Calculated properties

formula, case, method, zero-point vibrational energy [eV]
gaseous TaCl4(dmae)⁺, "doublet, cation of: tetrachloro(2-dimethylaminoethoxo)tantalum", ωB97X-D3(BJ), 4.192
gaseous Ru(NH2)3, name: triamidoruthenium, ωB97X-D3(BJ), 2.128